DFT results

Q: What does r2SCAN+rVV10 give for the etch step *Zr + *OH + HBr(g) → *Zr-Br + H2O(g) (HBr turning OH into H2O; once the site has reacted with 1 HBr) on clean ($\bar{1}$11) facet of m-ZrO$_{2}$ (simulation cell with a 1.33 nm² cross-section parallel to the surface)?
A: The zirconium-bromine distance in the transition-state geometry, for the bond that forms is 3.12 Å, the oxygen-hydrogen distance in the transition-state geometry, for the bond that forms is 1.78 Å, the bromine-hydrogen distance in the transition-state geometry, for the bond that breaks is 1.47 Å, the O-Zr distance at the transition state, a bond that the reaction breaks, shorter of two is 2.23 Å, the r‡(O-Zr), longer of two cleaved bonds is 2.28 Å and the lower bound on the imaginary frequency of the transition state is 64 cm-1.